Computed values

Calculations on GaAsO4 (C2221) with r2SCAN meta-GGA yield a maximum polar LO phonon wavenumber of 967 1/cm.
Calculations on Bi2CuMnO6 (C2, monoclinic) with r2SCAN+U and HSE06 yield a maximum polar LO phonon wavenumber of 651 1/cm.
With r2SCAN+U and HSE06, we obtain for Co2O(PO4) (C2/c, monoclinic) a maximum polar LO phonon wavenumber of 1138 1/cm.
Calculations on Cu3ScS3 (R-3, rhombohedral) with r2SCAN meta-GGA yield a maximum polar LO phonon wavenumber of 340 1/cm.